First-principles data

## LiZrRhSi [No. 216]
hybrid DFT (HSE06) results
remark: without LO-TO splitting
ω_max(Γ): 433 cm^-1

## Ga2SeTe2 [No. 44]
DFT (PBEsol) results
remark: doubtful
effective mass of electrons: 0.27 m_0

## SrMg2Ti2O7 [No. 8]
DFT (PBEsol) results
remark: doubtful: it relaxed to a cell whose proportions differ from the given one's by over 8%
volume per atom: 11.1 Å3/atom

## FeCo3Au3 [No. 8], -1.5% [100] uniaxial strain
DFT (r2SCAN) results
volume per atom: 14.1 Å3/atom